DFT results

At the r2SCAN+rVV10 level, LiMnI4 in P2/m shows an elongation of the equilibrium shape of 1.51, a flatness of the equilibrium shape of 1.4, a share of the equilibrium shape on its main form of face of 35 %, a mean surface energy of the equilibrium shape of 0.17 J/m², a formation energy of a 5 nm particle of -0.775 eV per atom and a sphericity of the equilibrium shape of 0.85.